Simulation summary

Formula & Space group & Theory & Result \\
\hline
alpha-silver(II) sulphate & C2/c & DFT-r2SCAN & mean Bader charge on silver atoms 1.15 e; mean Bader charge on sulfur atoms 4.05 e; mean Bader charge on oxygen atoms -1.30 e \\
Ir2Rh5Cr & I4/mmm & DFT-r2SCAN & mean Bader atomic volume of chromium 9.7 Å³; mean Bader atomic volume of rhodium 14.2 Å³; mean Bader atomic volume of iridium 14.8 Å³ \\
FeCuF6 & Fm-3m & r2SCAN+U & electron density-of-states effective mass 2.3 m0; effective conduction band density of states (300 K) 8.5e+19 cm⁻³; energy difference from the first conduction band to the next with the same spin 1.05 eV; absolute energy difference between the majority- and minority-spin conduction band edges 2.44 eV; hole effective mass 0.81 m0; valence-band density-of-states effective mass 5.0 m0 \\
Cr2ScGeS6 & R3 & DFT-r2SCAN & electronic density of states at the Fermi level N(E_F) 0.18 per eV per atom \\
CaNiRhGe2 & I-4m2 & DFT-r2SCAN & shortest Ni–Ge distance 2.41 Å; shortest Rh–Ge distance 2.41 Å; shortest Ca–Ge distance 3.15 Å \\
Zn7Cu2Pt2 & Imm2 & DFT-r2SCAN & electronic density of states at the Fermi level N(E_F) 0.27 per eV per atom \\
BiCe2H3 & C2/m & DFT-r2SCAN & mean Bader charge on cerium atoms 1.65 e; mean Bader charge on bismuth atoms -1.37 e; mean Bader charge on hydrogen atoms -0.64 e \\
EuSi6ON8 & Imm2 & r2SCAN shifted to the HSE06 gap & n_a(589 nm) 1.92; refractive index along the b axis at 589 nm 1.90; refractive index along the c axis at 589 nm 1.91 \\
HfRhIrGa & I-4m2 & DFT-r2SCAN & CIE 1976 lightness 74; color coordinate a* 2; b* value 1; chroma in the CIE L*a*b* colour space 2 \\
ReZnSr2O6 & P21/c & DFT-r2SCAN & magnetic moment at the Re site 0.42 Bohr magnetons \\
Zn3Cu12Ge & P4/mmm & DFT-r2SCAN & computed band gap E_g 0.00 eV \\
VFrP2S7 & C2 & r2SCAN+rVV10 shifted to the HSE06 gap & long-wavelength refractive index 2.19; high-frequency dielectric constant 4.80; 589 nm refractive index 2.29; double refraction at long wavelengths 0.172; double refraction for 589 nm light 0.231; E_onset (direct absorption, α = 1/μm) 2.48 eV \\
Ga2IrRuLa & I-4m2 & DFT-r2SCAN & bulk modulus K 122 GPa \\
Zn3ScY2 & P-3m1 & DFT-r2SCAN & bulk modulus K 70 GPa \\
Hg2CuSrF8 & P-1 & r2SCAN shifted to the HSE06 gap & principal refractive index at 589 nm (38° from b) 1.61; refractive index at 36° from [001] at a wavelength of 589 nm 1.64; index of refraction at 589 nm along a principal axis tilted 30° from a 1.65 \\
Zn3CuBa2Ge4 & P-4m2 & DFT-r2SCAN & mean Bader atomic volume of barium 25.2 Å³; mean Bader atomic volume of copper 16.6 Å³; mean Bader atomic volume of zinc 16.7 Å³; mean Bader atomic volume of germanium 23.7 Å³ \\